beta-silicon carbide, Mo on the Si site, 3C polytype, charge +1, spin 1/2, about D2d symmetry, nucleus: Si with 4 C at 1.88 to 1.89 Å, 5.34 Å from the atom with the most spin, mean of 8 alike by HSE06 (remark: the isotropic part lacks core polarization) → isotropic HFCC of ²⁹Si -1.32 MHz, ²⁹Si anisotropic HFCC A<sub>aniso</sub> (A∥ = A<sub>iso</sub> + 2A_aniso) -0.11 MHz